Computed values

According to DFT (PBEsol), Mo_5 on β-Mo2N-structured tetragonal W2N(001), bare surface (remark: the surface is metastable, as it has a lower form; the same calculation in r2SCAN+rVV10 missed its lab check; reactions weren't searched for, so a lower one may exist) has an energy difference E(surface bonds broken) − E(lowest intact form) of -2.19 eV.
According to DFT (PBEsol), Mo2 cluster adsorbed on the bare (100) surface of distorted cubic TaN (remark: a soft, vacancy-free slab, unlike the real crystal; the same calculation in r2SCAN+rVV10 missed its lab check; reactions weren't searched for, so a lower one may exist) has an energy difference E(surface bonds broken) − E(lowest intact form) of -0.27 eV.
At the r2SCAN+rVV10 level, Mo 6-mer on Si(111) with a complete CH3 termination of one CH3 on every top Si atom (remark: this method missed its lab check; reactions weren't searched for, so a lower one may exist) shows an energy difference E(surface bonds broken) − E(lowest intact form) of -0.58 eV.
According to r2SCAN+rVV10, Rh_5 on the (101) surface of α-cristobalite SiO2 bearing 4.9 Cl atoms per nm² (remark: this method missed its lab check; reactions weren't searched for, so a lower one may exist) has an energy difference E(surface bonds broken) − E(lowest intact form) of -1.14 eV.